monoclinic AgInGa2 in C2/m, monoclinic by r2SCAN meta-GGA -> field gradient Vzz (Ga) -5.97 ×10²¹ V/m², field gradient's asymmetry (Ga) 0.03, quadrupole coupling size (Ga) 24.7 MHz, highest NQR line (Ga) 12.3 MHz
SbO2F in Pnna by r2SCAN meta-GGA -> formation energy -1.60 eV/atom
monoclinic Rb2CaNpTe4 in P2/m, monoclinic by r2SCAN+rVV10 -> energy above hull 40 meV/atom, cohesive energy 3.77 eV/atom, density 5.25 g/cm³, formation energy with spin-orbit coupling -1.423 eV/atom
orthorhombic Zr3Rh2Si3 in Cmcm, orthorhombic by r2SCAN meta-GGA -> absorption of a small sphere in water (400 to 700 nm) 13 μm²/μm³, absorption of a small sphere in water (700 to 1350 nm) 5.3 μm²/μm³
MgMn3Se4 in Pmn21 by r2SCAN+rVV10 shifted to the HSE06 gap -> refractive index at long wavelengths 2.31, electronic permittivity 5.34, refractive index at 589 nm 2.45, birefringence at long wavelengths 0.025, birefringence at 589 nm 0.036, Abbe number 12
orthorhombic MoCoNi2 in Cmcm, orthorhombic by r2SCAN meta-GGA -> shear modulus 95.7 GPa, Young's modulus 252 GPa, Poisson ratio 0.32, density 9.75 g/cm³, hydrostatic bulk modulus 230 GPa, universal anisotropy index 0.30
monoclinic WMn2P12 in C2/c, monoclinic by HSE06 hybrid DFT -> computed least direct gap 0.98 eV, computed band gap with spin-orbit coupling 0.52 eV, computed least direct gap with spin-orbit coupling 0.97 eV
orthorhombic Ca2AuN in Cmcm, orthorhombic by r2SCAN meta-GGA -> states at the Fermi level per eV per atom of its element (Ca 3d) 0.040, states at the Fermi level per eV per atom of its element (Au 5d) 0.010, states at the Fermi level per eV per atom of its element (N 2p) 0.069
rhombohedral Y3In3PaSe8 in R-3m, rhombohedral by r2SCAN+rVV10 -> electrons per atom (filled shells, Y 4d) 1.8, electrons per atom (filled shells, In 5s) 1.9, band centre from the valence band top (filled shells, In 5s) -3.69 eV, electrons per atom (filled shells, In 5p) 0.9, electrons per atom (filled shells, Pa 6d) 2.4, electrons per atom (filled shells, Pa 5f) 1.8
monoclinic ZrAu6Ga in C2/m, monoclinic by r2SCAN meta-GGA -> colour CIELAB (L*) 81, colour CIELAB (a*) 2, colour CIELAB (b*) 2, colour CIELAB (C*) 3
rhombohedral Ag8OF6 in R-3, rhombohedral by r2SCAN meta-GGA -> bulk over shear modulus 13.6, longitudinal sound speed 3.40 km/s, transverse sound speed 0.88 km/s, mean sound speed 1.00 km/s, Debye temperature 121 K, minimum lattice thermal conductivity 0.47 W/(m K)
monoclinic Cu5Si in Cm, monoclinic by r2SCAN meta-GGA -> permittivity at 633 nm (ε1) -15, permittivity at 633 nm (ε2) 17
YZr2Cu4Si4 in Immm by r2SCAN meta-GGA -> interband ε2 (3 eV) 17, interband ε2 (5 eV) 10
Ba2TiGe2O8 in P4bm by r2SCAN meta-GGA -> elastic constant (C11) 157 GPa, elastic constant (C12) 89.4 GPa, elastic constant (C13) 43.4 GPa, elastic constant (C33) 89.4 GPa, elastic constant (C44) 0.9 GPa, elastic constant (C66) 54.7 GPa
triclinic C14H8AgN3O3 in P-1, triclinic by r2SCAN+rVV10 -> bulk modulus 15 GPa
Mg2RhIn in P4/mmm by r2SCAN meta-GGA -> field gradient Vzz (Mg) 0.66 ×10²¹ V/m², field gradient's asymmetry (Mg) 0.00, quadrupole coupling size (Mg) 3.19 MHz, highest NQR line (Mg) 0.957 MHz, field gradient Vzz (Rh) 6.56 ×10²¹ V/m², field gradient's asymmetry (Rh) 0.00
yellow-phase RbSnI3 in Pnma by r2SCAN+rVV10 -> elastic constant (C11) 19.4 GPa, elastic constant (C12) 14.1 GPa, elastic constant (C13) 13.4 GPa, elastic constant (C22) 27.5 GPa, elastic constant (C23) 12.0 GPa, elastic constant (C33) 28.9 GPa
Sr3In2Al2 in Immm by r2SCAN meta-GGA -> field gradient Vzz (In) 11.1 ×10²¹ V/m², field gradient's asymmetry (In) 0.39, quadrupole coupling size (In) 208 MHz, highest NQR line (In) 34.2 MHz, field gradient Vzz (Al) 1.65 ×10²¹ V/m², field gradient's asymmetry (Al) 0.24
Ce2MnN3 in Immm by r2SCAN meta-GGA -> resistivity times mean free path along worst axis 119 ×10⁻¹⁶ Ω m²
hexagonal ordered W0.5Mo0.5Se2 in P-6m2, hexagonal by r2SCAN+rVV10 -> mean Bader basin volume (W) 14.2 Å³, mean Bader basin volume (Mo) 13.8 Å³, mean Bader basin volume (Se) 24.0 Å³
triclinic MgMn5Ti(PO4)6 in P1, triclinic by r2SCAN+U -> other spins edge below the valence band top 0.70 eV, other spins edge above the conduction band bottom 1.72 eV
monoclinic C32H24N2O8Rh2 in C2/m, monoclinic by r2SCAN+rVV10 -> electron effective mass 2.80 m_e
tetragonal In2GeS in I-42d, tetragonal by r2SCAN+rVV10 -> hole mass (in the ab plane) 0.97 m_e, hole mass (along c) 0.99 m_e
tetragonal LaRh4B4 in P4_2/n, tetragonal by r2SCAN meta-GGA -> permittivity at 633 nm (ε1) 7.7, permittivity at 633 nm (ε2) 23